ErSiH in Cmcm
functional: DFT-r2SCAN
density: 7.58 g/cm³
energy above competing phases: -33 meV/atom
states at Fermi level: 0.13 per eV per atom

NiGaO3 in P-1
functional: r²SCAN+U
swelling on filling with Li: 6.5 %
mean voltage on filling with Li: 3.34 V
energy above rivals once filled with Li: 126 meV per atom
mean binding energy of Li in the voids: 3.34 eV

WSb2O6 in C2/m, No. 12
functional: r²SCAN+rVV10
net moment: 0.00 μB/atom

Rb3InAs2 in Ibam, No. 72
functional: r²SCAN+rVV10
shear modulus: 9 GPa
Young's modulus: 24 GPa

MnFe6Ga6 in Immm, No. 71
functional: DFT-r2SCAN
bulk modulus: 130 GPa

Ca3MgSn2O8 in C2/c, No. 15
functional: DFT-HSE06
calculated band gap: 3.54 eV

K2AgNbS4 in Fddd, No. 70
functional: r²SCAN+rVV10
density: 3.14 g/cm³
energy above competing phases: -5 meV/atom
cohesive energy: 4.17 eV/atom

K2Ni2TeO6 in C2/m, start: r²SCAN
functional: spin-polarised G0W0@r²SCAN
margin from the conduction edge up to the lowest empty d level by G0W0 from r2SCAN: 1.35 eV

Cd2Ta2O7 in Fd-3m
functional: r²SCAN for the defects, against the other code's G0W0 band edges
p-type doping limit above G0W0's valence-band top: 1.96 eV
n-type doping limit below G0W0's conduction-band bottom: -0.48 eV

AgCdF6 in P-1, No. 2
functional: r²SCAN+rVV10
elongation of the equilibrium shape: 1.199
flatness of the equilibrium shape: 1.06
share of the equilibrium shape on its main form of face: 29 %
mean surface energy of the equilibrium shape: 0.40 J/m²
formation energy of a 5 nm particle: -1.491 eV per atom

ordered InSb0.5As0.5 in I-42d, No. 122, (110) surface
functional: r²SCAN+rVV10
ionization energy: 4.93 eV

Ag2HgSI2 in Cmc21, No. 36
functional: an optimally tuned hybrid with spin-orbit coupling
calculated band gap: 3.07 eV